Formula	Space group	Method	Largest phonon frequency in the Brillouin zone [1/cm]	Centroid of the phonon DOS [1/cm]	Debye temperature θ_D from the average phonon frequency [K]	Widest gap in the phonon density of states [1/cm]	Vibrational zero-point energy [meV per atom]	Specific heat at constant volume at 298 K [J/g·K]
GdCrTeO6	P-31c	r2SCAN+U	738	390	748	66	72.5	0.379